{"compound": "SnPb2Mg2Se2Te3", "space_group": "#44", "method": "B1WC", "remark": "doubtful: it includes the strain energy of another functional's geometry", "energy of mixing from Pb3Mg2Se2Te3 and Sn3Mg2Se2Te3 in the Immm structure [meV/atom]": 0.855}